[r2SCAN+rVV10] LiNaSe in Pnma: incompressibility = 35 GPa
[r2SCAN+rVV10] ordered In0.75Ga0.25As in P-43m: density = 5.16 g/cc, E_compound − E_competing phases = 288 meV atom⁻¹, cohesive energy of the solid = 2.99 eV/atom, density of states at the Fermi level = 0.04 per eV per atom
[DFT (r2SCAN)] TaTiCaNaO6 in Pc: density = 5.64 g/cc, E_compound − E_competing phases = 12 meV atom⁻¹, cohesive energy of the solid = 6.43 eV/atom
[r2SCAN+rVV10] Cs2Sn2O3 in Pnma: incompressibility = 17 GPa
[r2SCAN+U] CuCaF4 in I4/mcm: density = 4.00 g/cc, E_compound − E_competing phases = -13 meV atom⁻¹
[DFT (r2SCAN)] La4PbTe3 in I4/mmm: volume per atom = 34.9 Å³ per atom
[hybrid DFT (HSE06)] CrY2SbO7 in Imma, temperature: 300: τ_4ph⁻¹/τ_tot⁻¹ for heat-carrying phonons at T = 300 K (HSE06, Boltzmann equation) = 17.8 %, phonon mean free path at which the normalized cumulative κ_L reaches 0.5 (BTE with HSE06, T = 300 K) = 23.9 nm
[DFT (r2SCAN)] TlHg3Sr4 in I4/mmm: E_f = -0.57 eV/atom